DFT results

TaMn in Pm-3m, (110) surface, 8.6 Å film | r²SCAN | density of states within about 0.2 eV of the Fermi energy 0.551 states/eV per atom | spin polarization near the Fermi level -38.32 % | largest single-site spin moment (m_max) 2.863 Bohr magnetons
CaCu2Zn2 in I4/mmm, (100) surface, 4.1 Å film | HSE06 | density of states within about 0.2 eV of the Fermi energy 0.344 states/eV per atom
intermetallic ScNi4Au in #216 | PBEsol | bulk modulus 188 GPa
(11-20)-oriented ordered Sc0.4In0.6N surface in #160, 5.2 Å film | r2SCAN+D3(BJ)-ATM+SOC | calculated minimum vertical band gap 0.962 eV
La3Te2S in #164 | LDA | density of states within about 0.4 eV of the Fermi energy 0.683 states/eV per atom
Pt5NiGeSi2 in I-4m2 | PBEsol+DMFT | long-time d-shell moment in the paramagnet (maximum over sites) 0.061 Bohr magnetons | largest instantaneous d-electron local moment 0.973 Bohr magnetons | QP mass enhancement 1.077
HgZn5S5Se in P3m1, P substituting for S (site 5 of 5), 1 in 20 | vdW-DF2 (remark: doubtful: it includes the strain energy of another functional's geometry) | substitution energy E_sub 2.18 eV
Sn4S3Se3Te2 in #6 | TM | density of states within about 0.4 eV of the Fermi energy 0.199 states/eV per atom